Calculated properties

NiSi contact to GaP(110)
functional: r2SCAN with HSE06 band edges
remark: this method failed a lab check: a barrier's change between two contacts on one III–V crystal; this method failed a lab check: a barrier's change between two nitrides or other such compounds on Si or Ge
n-type Schottky barrier height: 1.19 eV
p-type Schottky barrier height: 1.04 eV